crystal & symmetry & functional & remark & energy of mixing from Be2Ge2PSbAs2 and Be2Si2PSbAs2 in the P1 structure [meV/atom] \\
\hline
Be$_{4}$Si$_{3}$GeP$_{2}$Sb$_{2}$As$_{4}$ & P1, #1 & SOGGA11 & doubtful: it includes the strain energy of another functional's geometry & -2.034 \\
Be$_{2}$SiGePSbAs$_{2}$ & P1, #1 & SOGGA11 & doubtful: it includes the strain energy of another functional's geometry & -1.911 \\